{"formula": "rock-salt magnesium monosulfide", "sg": "Fm-3m, #225", "xc": "HSE06", "calculated maximum bandgap in the neighbourhood of the Fermi energy [eV]": 3.757, "calculated energy of the lowest unoccupied state relative to the highest occupied state [eV]": 3.757}
{"formula": "Si2CGe", "sg": "P3m1, #156", "case": "(11-20) slab, film thickness 5.1 Å", "xc": "PBEsol", "DOS within ~0.2 eV of EF [states/eV per atom]": 0.440}
{"formula": "YAl2N3", "sg": "Cmc2_1, #36", "case": "(110) slab, film thickness 5.0 Å", "xc": "HSE06@PBE", "conduction band minimum below the vacuum level [eV]": 1.54}
{"formula": "Ag3Pd", "sg": "Pm-3m, #221", "xc": "PBE", "volume per atom [Å³ per atom]": 17.1}
{"formula": "In2SSe2", "sg": "Cm, #8", "case": "nanosheet, 1-layer slab", "xc": "LDA", "remark": "doubtful", "conduction band minimum below the vacuum level [eV]": 5.53}
{"formula": "Nb2Cr2CN", "sg": "P4mm, #99", "xc": "PBEsol", "volume per atom [Å³ per atom]": 11.1}
{"formula": "Mg4TeSSe2", "sg": "P2/m, #10", "xc": "mBJ", "CBM effective mass [m_e]": 0.31}
{"formula": "Ca4SiI2Br2", "sg": "P-42m, #111", "xc": "rSCAN", "remark": "doubtful: it includes the strain energy of another functional's geometry", "mixing energy relative to Ca4SiBr4 and Ca4SiI4 in the P-43m structure [meV atom⁻¹]": -2.542}
{"formula": "NbW2CN2", "sg": "P-6m2, #187", "xc": "PBEsol", "lattice parameter a [Å]": 2.896, "c-axis length [Å]": 8.510}
{"formula": "TiPdSi2", "sg": "Pmn2_1, #31", "xc": "PBEsol", "lattice parameter a [Å]": 3.911, "unit-cell parameter b [Å]": 5.724, "c-axis length [Å]": 5.042, "crystallographic density Dx [g/cm3]": 6.193, "mean NN distance [Å]": 2.529, "minimum interatomic distance [Å]": 2.508}
{"formula": "silicon(IV) oxide (SiO2)", "sg": "Pna2_1, #33", "case": "(100) slab, film thickness 10.3 Å", "xc": "HSE06@PBE", "conduction band minimum below the vacuum level [eV]": 4.15, "measured": "SiO2 (phase not stated): electron affinity 0.9 eV"}
{"formula": "Sr3CaSe4", "sg": "Pm-3m, #221", "xc": "PBEsol", "CBM effective mass [m_e]": 0.37}